ordered Sn0.5Si0.5O2 (space group Pnc2) was studied in MACE-MPA-0 (machine-learned potential), where its formation energy equals -2.17 eV atom⁻¹.

Cu3Ni (space group Cmmm) was studied in PBEsol, where its formation energy equals 0.01 eV atom⁻¹.

Within LDA, InGaN2 (space group P3m1) is found to have a formation energy of -0.43 eV atom⁻¹.

BiSbS3 (space group Cm) was studied in PBE+D3(BJ), where its formation energy equals -0.37 eV atom⁻¹.